formula & case & method & remark & Zr 3d chemical shift from the average binding energy in the bulk-like region of the amorphous ZrO$_{2}$ in the absence of the defect [eV] \\
\hline
amorphous ZrO$_{2}$ on an amorphous Al$_{2}$O$_{3}$ substrate & Zr atom (bonded to 4 O at 1.94 to 2.01 Å; 2.4 Å from the defect's centre; 1.1 Å into the amorphous ZrO2 from the interface) at an O vacancy (charge +2; 1.1 Å into the amorphous Al2O3 from the interface) in a stack & HSE06 ΔSCF & atoms' shifts narrowly missed their lab check; one small model of the interface & 0.50 \\